First-principles data

r²SCAN gives a Zn atom (bonded to 5 O; 2.72 Å from the defect) at interstitial H (charge -1; as H on metal; nearest metals Zn at 1.6 Å, Zn at 1.8 Å, Ga at 2.6 Å, Zn at 2.7 Å and In at 3.2 Å) in am-InGaZnO$_4$ (remark: not checked against measurements; a learned potential made the glass; usually not the lowest form at this charge; without the cell's charged background, about 0.2 eV higher per unit of positive charge; with the core hole its sign may differ) an initial-state Zn 1s core-level binding energy shift relative to the Zn average in the defect-free film of -0.21 eV and an initial-state ΔBE(Zn 1s) vs. the same atom without the defect of -0.08 eV.